Simulation summary

Mn2TeSe3 (Pm, No. 6) by r2SCAN+rVV10 -> elastic stiffness C11 95.9 GPa, elastic stiffness C12 29.1 GPa, elastic stiffness C13 24.2 GPa, elastic stiffness C22 87.7 GPa, elastic stiffness C23 27.3 GPa, elastic stiffness C33 35.6 GPa
Y2RhPt (Amm2, No. 38) by r²SCAN -> elastic stiffness C11 138 GPa, elastic stiffness C12 97.2 GPa, elastic stiffness C13 105 GPa, elastic stiffness C22 131 GPa, elastic stiffness C23 68.6 GPa, elastic stiffness C33 161 GPa